crystal & symmetry & system & functional & remark & result \\
\hline
tetragonal Au4BC & P4/mmm, no. 123 & - & OFR2 & - & mean density of states in a window of roughly ±0.2 eV centred on EF 0.552 states/eV per atom \\
CaPdP & P63/mmc & - & DFT-HSE06 & - & mean density of states in a window of roughly ±0.2 eV centred on EF 0.379 states/eV per atom \\
tetragonal TiPtHg & P4/nmm, no. 129 & +2.4% shear strain between [100] and [001] & DFT-PBEsol & - & mean density of states in a window of roughly ±0.2 eV centred on EF 0.915 states/eV per atom; E_strained − E_unstrained 1.449 meV atom⁻¹; shear component of the stress tensor 1.132 GPa \\
tetragonal MoPtAl2 & P4/mmm, no. 123 & -3% biaxial strain in the (001) plane, other dimensions held & HSEsol+SOC & - & mean density of states in a window of roughly ±0.2 eV centred on EF 0.380 states/eV per atom; average electron speed at the Fermi level 3.609 10⁵ m/s; E_strained − E_unstrained 43.86 meV atom⁻¹; average in-plane stress (σxx + σyy)/2 (tensile > 0) -17.58 GPa \\
trigonal MgPt3Ag2 & P-3m1, no. 164 & - & DFT-HSE06 & - & mean density of states in a window of roughly ±0.2 eV centred on EF 0.193 states/eV per atom \\
orthorhombic ZrIrCu & Cmcm, no. 63 & - & OFR2 & - & mean density of states in a window of roughly ±0.2 eV centred on EF 0.569 states/eV per atom \\
tetragonal SnAuAgIn & I-4m2, no. 119 & - & DFT-PBEsol & - & mean density of states in a window of roughly ±0.2 eV centred on EF 0.367 states/eV per atom; C11 104.7 GPa; C12 82.44 GPa; C13 68.77 GPa; C33 104.7 GPa; C44 -8.50 GPa \\
Nb3Au2 & I4/mmm & +2.4% biaxial strain in the (001) plane, other dimensions held & DFT-HSE06 & - & mean density of states in a window of roughly ±0.2 eV centred on EF 0.528 states/eV per atom; E_strained − E_unstrained 25.60 meV atom⁻¹; average in-plane stress (σxx + σyy)/2 (tensile > 0) 9.181 GPa \\
orthorhombic WTiSiGe3 & Amm2, no. 38 & - & optB86b-vdW & - & mean density of states in a window of roughly ±0.2 eV centred on EF 0.394 states/eV per atom \\
Mo3Cu & Cmmm & - & DFT-r2SCAN & - & mean density of states in a window of roughly ±0.2 eV centred on EF 0.575 states/eV per atom; average electron speed at the Fermi level 6.226 10⁵ m/s; shear modulus (VRH average) 89.83 GPa; E_Hill 238.9 GPa; Poisson's ratio (Voigt–Reuss–Hill average) 0.330; longitudinal sound velocity vl (polycrystalline) 5.990 km s⁻¹ \\
tetragonal Ru4GeSi & P4/mmm, no. 123 & - & r2SCAN-L & - & mean density of states in a window of roughly ±0.2 eV centred on EF 1.322 states/eV per atom \\
monoclinic Si2GeSn & Cm, no. 8 & - & DFT-PBEsol & - & mean density of states in a window of roughly ±0.2 eV centred on EF 0.341 states/eV per atom; average electron speed at the Fermi level 9.085 10⁵ m/s; directionally averaged bare plasma frequency 7.178 eV; directionally averaged resistivity–mean free path product 10.60 10⁻¹⁶ Ω m² \\
Pt4Pd3In & I4/mmm & - & WC & - & mean density of states in a window of roughly ±0.2 eV centred on EF 1.282 states/eV per atom \\
Nb3W2Mo & P2/m & - & TM & - & mean density of states in a window of roughly ±0.2 eV centred on EF 0.652 states/eV per atom \\
orthorhombic BaPd2Al & Pmmn, no. 59 & - & N12 & doubtful & mean density of states in a window of roughly ±0.2 eV centred on EF 0.421 states/eV per atom \\
orthorhombic Hf2Nb2CN3 & Pmmm, no. 47 & - & DFT-r2SCAN & - & mean density of states in a window of roughly ±0.2 eV centred on EF 0.364 states/eV per atom; shear modulus (VRH average) 175.2 GPa; E_Hill 437.6 GPa; Poisson's ratio (Voigt–Reuss–Hill average) 0.249; longitudinal sound velocity vl (polycrystalline) 6.917 km s⁻¹; transverse elastic wave velocity in the polycrystal 3.999 km s⁻¹ \\